* ordered MoS$_{0.5}$Se$_{1.5}$, As incorporated on the Se sublattice (site 2 of 3) in a sheet, 1 out of 18: DFT (PBEsol) calculated largest gap near E$_F$ 1.551 eV, calculated gap between the highest occupied and lowest unoccupied levels 0.000 eV
* In4Al3Sb7 (Cm): DFT (PBEsol) calculated largest gap near E$_F$ 0.354 eV, calculated gap between the highest occupied and lowest unoccupied levels 0.354 eV
* K2IrF6 (P-3m1), neutral F vacancy, 27-atom cell: GAM calculated largest gap near E$_F$ 1.887 eV, calculated gap between the highest occupied and lowest unoccupied levels 0.000 eV
* Au$_2$Te$_4$ThTl$_2$ (C2/m, monoclinic), Pb incorporated on the Tl sublattice, 1 out of 8: hybrid DFT (HSE06) calculated largest gap near E$_F$ 0.695 eV, calculated gap between the highest occupied and lowest unoccupied levels 0.000 eV
* InSb$_5$Te$_9$ (Cm, monoclinic): TASK calculated largest gap near E$_F$ 0.283 eV, calculated gap between the highest occupied and lowest unoccupied levels 0.283 eV
* HgGaTeI, Zn substituting for Ga in a sheet, 1 in 9: r²SCAN+rVV10 calculated largest gap near E$_F$ 1.190 eV, calculated gap between the highest occupied and lowest unoccupied levels 0.197 eV
* Pb$_4$Se$_5$Sn (R-3m, rhombohedral), Al incorporated on the Sn sublattice, 1 out of 4: hybrid DFT (HSE06) calculated largest gap near E$_F$ 0.605 eV, calculated gap between the highest occupied and lowest unoccupied levels 0.000 eV
* As$_2$Ga$_6$NP$_3$ (Pm, monoclinic), neutral As vacancy (site 1 of 2), 24 atoms per supercell: hybrid DFT (HSE06) calculated largest gap near E$_F$ 0.370 eV, calculated gap between the highest occupied and lowest unoccupied levels 0.000 eV
* Cd$_3$PbS$_4$ (Cm, monoclinic), Se incorporated on the S sublattice (next to 3 Cd), 1 out of 16: DFT (r2SCAN) calculated largest gap near E$_F$ 1.635 eV, calculated gap between the highest occupied and lowest unoccupied levels 1.635 eV
* ordered ZnSe$_{0.25}$Te$_{0.75}$ (P3m1, trigonal): hybrid DFT (HSE06) calculated largest gap near E$_F$ 1.637 eV, calculated gap between the highest occupied and lowest unoccupied levels 1.637 eV
* Cu3VSe4 (P-43m), neutral H interstitial, 32-atom cell: rSCAN calculated largest gap near E$_F$ 0.452 eV, calculated gap between the highest occupied and lowest unoccupied levels 0.348 eV
* ordered GeS$_{0.125}$Se$_{0.375}$Te$_{0.5}$ (Pm, monoclinic), neutral Ge vacancy (site 4 of 8), 32 atoms per supercell: hybrid DFT (HSE06) calculated largest gap near E$_F$ 0.694 eV, calculated gap between the highest occupied and lowest unoccupied levels 0.000 eV